Compound & Symmetry & Theory & Volume-normalised absorption cross-section of a small spherical particle in water over 400–700 nm [μm²/μm³] & Volume-normalised absorption cross-section of a small spherical particle in water over 700–1350 nm [μm²/μm³] \\
\hline
SnNbSe$_2$ & P$\bar{6}$m2 & r2SCAN & 16 & 6.4 \\
B₂CuTi₂ & Cmmm & r2SCAN & 14 & 6.3 \\
RhNb$_4$S$_8$ & P6$_3$/mmc & r2SCAN & 9.3 & 6.5 \\
BaRh$_2$Sb$_2$ & P4/nmm & r2SCAN & 28 & 8.1 \\
NiCu$_2$P & R3m & r2SCAN & 20 & 4.7 \\
CrMn$_2$Ni & P4/mmm & r2SCAN & 11 & 6.4 \\
Na$_2$HfReO$_6$ & I4/m & r2SCAN & 1.1 & 29 \\
SrMg$_6$Sn$_6$ & Immm & r2SCAN & 11 & 3.7 \\